Computed values

When the reaction Al(acac)* + 2 F* → Al vacancy + AlF2(acac)(g) at a top Al atom (originally bonded to 6 F) on α-AlF3(01-12) at its sixfold site (1.92 nm² cell) is calculated with rev-vdW-DF2//r2SCAN+rVV10 (remark: not checked against measurements), the desorption energy of the etching product is 4.82 eV.
We ran HSE06-D3(BJ)//r2SCAN+rVV10 on the reaction Ga(C2H5)2* + F* → Ga vacancy + GaF(C2H5)2(g) at a top Ga atom (originally bonded to 5 F) on GaF$_{3}$ in the amorphous phase (1.39 nm^2 surface supercell) (remark: not checked against measurements; a state may be metastable; one site of one small amorphous model) and found that its desorption energy of the etching product is 2.30 eV.